Calculated properties

| crystal | system | functional | IAO charge on the leaving Ge [e] |
|---|---|---|---|
| TS3 structure on the Si–Ge cleavage pathway of SiH(GeH$_3$)F-GeH$_3$ (a molecular model of SiGe) reacting with HF in water | 3 further explicit waters, etchant at 1 mol/L, associative path; at this point: H transfer | ωB97M-V/SMD//B3LYP-D4 | -0.21 |